First-principles data

crystal  symmetry  functional  result
Al1 Cd1 Sb1 Te1  Pmn21, no. 31  r2SCAN+rVV10  density-of-states mass of the electrons 0.11 mₑ; density-of-states mass of the holes 0.63 mₑ; electrons' least distance to the next band, among the states near their edge 0.22 eV; electron mass in the lightest direction 0.11 mₑ; electron mass in the heaviest direction 0.12 mₑ; distance from the electrons' edge to the other spin's 0.00 eV
Cd1 Ga4 Sb4 Se1  Cm, no. 8  r2SCAN+rVV10  density-of-states mass of the electrons 0.04 mₑ; density-of-states mass of the holes 0.43 mₑ; electrons' least distance to the next band, among the states near their edge 1.28 eV; electron mass in the lightest direction 0.04 mₑ; electron mass in the heaviest direction 0.05 mₑ; distance from the electrons' edge to the other spin's 0.00 eV
P1 S4 Sc1  P-1, no. 2  r2SCAN+rVV10, without spin-orbit coupling, at 300 K  density-of-states mass of the electrons 2.16 mₑ; density-of-states mass of the holes 2.34 mₑ
B1 Li1 O3 Zn1  Cc, no. 9  r²SCAN  density-of-states mass of the electrons 0.54 mₑ; density-of-states mass of the holes 6.75 mₑ; electrons' least distance to the next band, among the states near their edge 2.91 eV; electron mass in the lightest direction 0.49 mₑ; electron mass in the heaviest direction 0.59 mₑ; distance from the electrons' edge to the other spin's 0.00 eV